First-principles data

Formula & Symmetry & Case & Method & Result \\
\hline
BaTcO3 & Pm-3m & double counting: following, kelvin: 600 & PBEsol+DMFT at 600 K & magnetic-ion share of the DMFT DOS at the gap edge where that share is smaller (0 if gapless or if a wide band sets the gap) 69 % \\
Ba$_{2}$Ag$_{5}$BiTe$_{6}$ & C2/m, monoclinic & - & r2SCAN+rVV10 & G 16 GPa; Young's modulus 43 GPa \\
nickel ditelluride & Pa$\bar{3}$, cubic & - & r2SCAN & net magnetization 0.00 Bohr magnetons per atom \\
Ce3Ni6Al14Ge6 & P-3m1 & - & r2SCAN & volume per atom 17.7 Å³/atom \\